GaLuO3 [P2/m] was studied in hybrid DFT (HSE06), where its theoretical E$_g$ equals 3.38 eV.
orthorhombic Y$_4$CdAuZn$_2$ [No. 25] (ε$_{biax}$ = +0.75% in the (100) plane) was studied in DFT (r2SCAN), where its theoretical E$_g$ equals 0.00 eV.